beta-lithium antimonide, under uniaxial strain of +1% in the [111] direction, other dimensions fixed | PET-MAD-S 1.6 (machine-learned potential) | strain energy 0.527 meV/atom | σ_uniaxial (tensile > 0) 0.927 GPa
Cr3Si-type V3Ge, at the lattice parameters of V3Si | PBEsol | magnetic moment per atom 0.00 Bohr magnetons per atom